Calculated properties

amorphous HfO2 with 6.7 OH per nm², MoO2Cl2 adsorbed on a full inhibitor layer of 3-hexyne (bound by hexyne + H* → C6H11*; 2.5 per nm²), less one molecule per cell,, 1.19 nm² cell, gas at 10 Pa | transition-state theory on r2SCAN+rVV10 (remark: not checked against measurements; one patch of a glass that a learned potential made; with estimated vibrations) | log10(equilibrium coverage) of the molecularly adsorbed species at 400 °C, as a fraction of sites and with reactions neglected -7.0
wurtzite CoO(0001) with 5.7 bridging OH per nm² (a model of native cobalt oxide), bis(tert-butylimido)bis(dimethylamido)molybdenum adsorbed, lateral cell area 1.40 nm², under 10 Pa of gas | transition-state theory on HSE06-D3(BJ)//r2SCAN+rVV10 (remark: not checked against measurements) | log10(equilibrium coverage) of the molecularly adsorbed species at 250 °C, as a fraction of sites and with reactions neglected -4.4
bare Rh(111) slab, MoCl5 adsorbed on a full inhibitor layer of butanethiol (bound by BuSH → C4H9S* + ½ H2; 7.0 per nm²), lateral cell area 0.99 nm², under 10 Pa of gas | transition-state theory on optB88-vdW//r2SCAN+rVV10 (remark: not checked against measurements; its electronic state is in doubt; r2SCAN+rVV10's magnetism here may be an artefact; the adsorbed precursor is ionized, so this holds only at about one per cell; with estimated vibrations) | log10(equilibrium coverage) of the molecularly adsorbed species at 400 °C, as a fraction of sites and with reactions neglected -5.6
bare Co(0001) slab, bis(cyclopentadienyl)ruthenium adsorbed, lateral cell area 0.84 nm², under 10 Pa of gas | transition-state theory on r2SCAN+rVV10 (remark: crowded by its periodic images; the adsorbed molecule has a nearly broken bond) | log10(equilibrium coverage) of the molecularly adsorbed species at 250 °C, as a fraction of sites and with reactions neglected 0.0
a-SiO₂ with an OH site density of 4.1 sites/nm², bis(1-dimethylamino-2-propoxo)nickel adsorbed on a full inhibitor layer of (dimethylamino)trimethylsilane (bound by SiMe3(NMe2) + H* → SiC3H9* + C2H7N; 2.8 per nm²), less one molecule per cell,, lateral cell area 1.45 nm², under 10 Pa of gas | transition-state theory on HSE06-D3(BJ)//r2SCAN+rVV10 (remark: not checked against measurements; one patch of a glass that a learned potential made; the slab has a lower form; with estimated vibrations) | log10(equilibrium coverage) of the molecularly adsorbed species at 250 °C, as a fraction of sites and with reactions neglected -6.6
amorphous Si3N4 with 4.3 NH2 and 4.3 NH per nm², bis(cyclopentadienyl)nickel adsorbed, 1.16 nm² cell, gas at 10 Pa | transition-state theory on rev-vdW-DF2//r2SCAN+rVV10 (remark: not checked against measurements; one patch of a glass that a learned potential made; the slab has a lower form) | log10(equilibrium coverage) of the molecularly adsorbed species at 250 °C, as a fraction of sites and with reactions neglected -7.3
clean tungsten-terminated WC(0001), (cyclopentadienyl)tris(dimethylamido)hafnium adsorbed, lateral cell area 0.88 nm², under 10 Pa of gas | transition-state theory on r2SCAN+rVV10 (remark: not checked against measurements) | log10(equilibrium coverage) of the molecularly adsorbed species at 250 °C, as a fraction of sites and with reactions neglected 0.0
bare W(110) slab, MoOF4 adsorbed on a full inhibitor layer of aniline (bound by aniline → C6H6N* + ½ H2; 2.7 per nm²), lateral cell area 1.48 nm², under 10 Pa of gas | transition-state theory on r2SCAN+rVV10 (remark: not checked against measurements; the inhibitors move aside, over an unknown barrier; with estimated vibrations) | log10(equilibrium coverage) of the molecularly adsorbed species at 400 °C, as a fraction of sites and with reactions neglected 0.0
TiN(111) + 1 ML O (next-layer N sites) + 1/3 ML H (on O), methoxo(methyl)bis(methylcyclopentadienyl)hafnium adsorbed, lateral cell area 1.62 nm², under 10 Pa of gas | transition-state theory on r2SCAN+rVV10 (remark: not checked against measurements) | log10(equilibrium coverage) of the molecularly adsorbed species at 250 °C, as a fraction of sites and with reactions neglected -4.2
amorphous Al2O3 with 7.2 OH per nm², MoO2Cl2 adsorbed on a full inhibitor layer of butylsilane (bound by SiH3(nBu) + H* → SiC4H11* + H2; 2.7 per nm²), 1.11 nm² cell, gas at 10 Pa | transition-state theory on rev-vdW-DF2//r2SCAN+rVV10 (remark: not checked against measurements; one patch of a glass that a learned potential made; the slab has a lower form; with estimated vibrations) | log10(equilibrium coverage) of the molecularly adsorbed species at 400 °C, as a fraction of sites and with reactions neglected -9.3
amorphous WO3 with 4.1 OH per nm² (a model of tungsten's native oxide), HfCl4 adsorbed on a full inhibitor layer of 3-hexyne (bound by hexyne + H* → C6H11*; 2.7 per nm²), less one molecule per cell,, 1.46 nm² cell, gas at 10 Pa | transition-state theory on optB88-vdW//r2SCAN+rVV10 (remark: not checked against measurements; one patch of a glass that a learned potential made; the adsorbed precursor has a lower state, perhaps behind a barrier; with estimated vibrations) | log10(equilibrium coverage) of the molecularly adsorbed species at 250 °C, as a fraction of sites and with reactions neglected -2.9
bare Mo(110), MoO2Cl2 adsorbed on a full inhibitor layer of octylphosphonic acid (bound by OctPO3H2 → PC8H18O3* + ½ H2; 5.9 per nm²), 1.54 nm² cell, gas at 10 Pa | transition-state theory on r2SCAN+rVV10 (remark: not checked against measurements; with estimated vibrations) | log10(equilibrium coverage) of the molecularly adsorbed species at 400 °C, as a fraction of sites and with reactions neglected -8.9
4H-SiC(0001), with one OH on each top Si atom, tricarbonyl(2,3-dimethylbutadiene)ruthenium adsorbed, 0.98 nm² cell, gas at 10 Pa | transition-state theory on rev-vdW-DF2//r2SCAN+rVV10 (remark: not checked against measurements; on the hexagonally stacked one of this polytype's two terraces) | log10(equilibrium coverage) of the molecularly adsorbed species at 250 °C, as a fraction of sites and with reactions neglected -10.1
bare Ru(0001) slab, tricarbonyl(trimethylenemethane)ruthenium adsorbed on a full inhibitor layer of butyl(dimethylamino)dimethylsilane (bound by SiMe2(nBu)(NMe2) → SiC8H20N* + ½ H2; 1.9 per nm²), less one molecule per cell,, lateral cell area 1.57 nm², under 10 Pa of gas | transition-state theory on optB88-vdW//r2SCAN+rVV10 (remark: not checked against measurements; with estimated vibrations) | log10(equilibrium coverage) of the molecularly adsorbed species at 250 °C, as a fraction of sites and with reactions neglected 0.0
bare Cu(111) slab, (cyclopentadienyl)trimethoxohafnium adsorbed on a full inhibitor layer of butanethiol (bound by BuSH → C4H9S* + ½ H2; 6.1 per nm²), less one molecule per cell,, lateral cell area 1.48 nm², under 10 Pa of gas | transition-state theory on rev-vdW-DF2//r2SCAN+rVV10 (remark: not checked against measurements; with estimated vibrations) | log10(equilibrium coverage) of the molecularly adsorbed species at 250 °C, as a fraction of sites and with reactions neglected -8.9
bare C54 TiSi₂(001) surface, MoO2Cl2 adsorbed on a full inhibitor layer of bis(dimethylamino)dimethylsilane (bound by SiMe2(NMe2)2 → SiC4H12N* + C2H6N*; 1.3 per nm²), less one molecule per cell,, lateral cell area 1.57 nm², under 10 Pa of gas | transition-state theory on rev-vdW-DF2//r2SCAN+rVV10 (remark: not checked against measurements; its electronic state is in doubt; the slab has a lower form; with estimated vibrations) | log10(equilibrium coverage) of the molecularly adsorbed species at 400 °C, as a fraction of sites and with reactions neglected 0.0